Mo2NbS8W in P1, neutral H interstitial, 24-atom host supercell, chemical potentials taken from the elemental phases; GGA-PBE (remark: doubtful: it includes the strain energy of another functional's geometry); E_form: -0.05 eV
FeSe, (10-10)-oriented slab, ~10 Å thick, outermost Se replaced by S; GGA-PBE; workfunction: 5.13 eV
β-N4Si3 in P63/m, (0001) facet, t_film = 7.3 Å; PBE+D3; ionization potential (IP): 5.76 eV
Fe2SeTe3 in Pm; r²SCAN; ΔE_f: -0.09 eV/atom